Calculated properties

second transition state in the aqueous cleavage of the Si-Br bond of SiH2(SiH3)-Br (a cluster model of silicon after a halogen's etch) by acid hydrolysis with H3O⁺, 3 further explicit waters, etchant at 1 mol/L, associative path; at this point: Si-Br breaks and H transfer / ωB97M-V/SMD//B3LYP-D4 / Si-Br Wiberg bond order (bond to the leaving group): 0.21 / intrinsic atomic orbital charge on the central Si: 0.75 e / intrinsic atomic orbital charge on the leaving Br: -0.67 e